Calculated properties

DFT (PBE) run on orthorhombic TiGeO4(010) in Cmmm, 16.3 Å slab finished: average nearest-neighbour interatomic distance = 1.896 angstrom, distance between the top and bottom atomic planes of the slab = 15.63 angstrom, separation of the closest pair of atoms = 1.818 angstrom
DFT (PBEsol) run on CdZnSe2 in R3m, (11-20) surface, 6.2 Å film finished: average nearest-neighbour interatomic distance = 2.449 angstrom, distance between the top and bottom atomic planes of the slab = 4.636 angstrom, separation of the closest pair of atoms = 2.381 angstrom
DFT (PBEsol) run on orthorhombic FeCoB2(100) in Pmn21, 7.5 Å slab finished: average nearest-neighbour interatomic distance = 1.924 angstrom, distance between the top and bottom atomic planes of the slab = 5.902 angstrom, separation of the closest pair of atoms = 1.787 angstrom
DFT (PBE) run on MnP-type iridium monosilicide(100) in Pnma, 8.4 Å slab finished: average nearest-neighbour interatomic distance = 2.387 angstrom, distance between the top and bottom atomic planes of the slab = 7.290 angstrom, separation of the closest pair of atoms = 2.356 angstrom
DFT (PBE) run on monoclinic ordered Ga0.25Al0.75(100) in P21/m, 19.9 Å slab finished: average nearest-neighbour interatomic distance = 2.832 angstrom, distance between the top and bottom atomic planes of the slab = 19.10 angstrom, separation of the closest pair of atoms = 2.810 angstrom
DFT (PBEsol) run on trigonal TiMoN(11-20) in P3m1, 7.5 Å slab finished: average nearest-neighbour interatomic distance = 2.010 angstrom, distance between the top and bottom atomic planes of the slab = 6.018 angstrom, separation of the closest pair of atoms = 1.917 angstrom
DFT (PBE) run on trigonal Rb2PdC2(11-20) in P-3m1, 10.9 Å slab finished: average nearest-neighbour interatomic distance = 2.104 angstrom, distance between the top and bottom atomic planes of the slab = 8.357 angstrom, separation of the closest pair of atoms = 1.271 angstrom
DFT (PBE) run on MnPtSb in F-43m, (110) surface, 8.8 Å film finished: average nearest-neighbour interatomic distance = 2.626 angstrom, distance between the top and bottom atomic planes of the slab = 7.019 angstrom, separation of the closest pair of atoms = 2.529 angstrom